Simulation summary

KLiSe2O7 (P-1); DD-r²SCANH with spin-orbit coupling; excess of the smallest direct bandgap over the fundamental bandgap at the DD-r2SCANH level: 0.00 eV
2H-WS2 (P63/mmc); DD-r²SCANH with spin-orbit coupling; excess of the smallest direct bandgap over the fundamental bandgap at the DD-r2SCANH level: 0.56 eV
NaYO2 (R-3m); DD-r²SCANH with spin-orbit coupling; excess of the smallest direct bandgap over the fundamental bandgap at the DD-r2SCANH level: 0.00 eV
AgCdInSe3 (C2221); DD-r²SCANH with spin-orbit coupling; excess of the smallest direct bandgap over the fundamental bandgap at the DD-r2SCANH level: 0.00 eV
Ta3SeI3Br4 (P3m1); DD-r²SCANH with spin-orbit coupling; excess of the smallest direct bandgap over the fundamental bandgap at the DD-r2SCANH level: 0.01 eV
Nb2O2(Se2O5)(SeO3)2 (Pc); DD-r²SCANH with spin-orbit coupling; excess of the smallest direct bandgap over the fundamental bandgap at the DD-r2SCANH level: 0.02 eV
ZnHfF6 (R-3); DD-r²SCANH with spin-orbit coupling; excess of the smallest direct bandgap over the fundamental bandgap at the DD-r2SCANH level: 0.44 eV
GaGeSe3 (P-31m); DD-r²SCANH with spin-orbit coupling; excess of the smallest direct bandgap over the fundamental bandgap at the DD-r2SCANH level: 0.22 eV
CdGa2SiN4 (I-42m); DD-r²SCANH with spin-orbit coupling; excess of the smallest direct bandgap over the fundamental bandgap at the DD-r2SCANH level: 0.40 eV
Al10Ge2O19 (Pm); DD-r²SCANH with spin-orbit coupling; excess of the smallest direct bandgap over the fundamental bandgap at the DD-r2SCANH level: 0.00 eV
SrSCl (Immm); DD-r²SCANH with spin-orbit coupling; excess of the smallest direct bandgap over the fundamental bandgap at the DD-r2SCANH level: 0.27 eV
orthorhombic LaRhO3; DD-r²SCANH with spin-orbit coupling; excess of the smallest direct bandgap over the fundamental bandgap at the DD-r2SCANH level: 0.00 eV
RbAlO2 (I-42d); DD-r²SCANH with spin-orbit coupling; excess of the smallest direct bandgap over the fundamental bandgap at the DD-r2SCANH level: 0.00 eV
MgCd3Se4 (P-43m); DD-r²SCANH with spin-orbit coupling; excess of the smallest direct bandgap over the fundamental bandgap at the DD-r2SCANH level: 0.00 eV
Ca2SnO4 (Pbam); DD-r²SCANH with spin-orbit coupling; excess of the smallest direct bandgap over the fundamental bandgap at the DD-r2SCANH level: 0.12 eV
BaSi4O9 (P321); DD-r²SCANH with spin-orbit coupling; excess of the smallest direct bandgap over the fundamental bandgap at the DD-r2SCANH level: 0.00 eV